Compound; Symmetry; System; Theory; Cleaving energy [J m-2]
SnTaZrSe6; Cm; two-dimensional (2D) nanosheet, 2-layer-thick film; rVV10; 0.43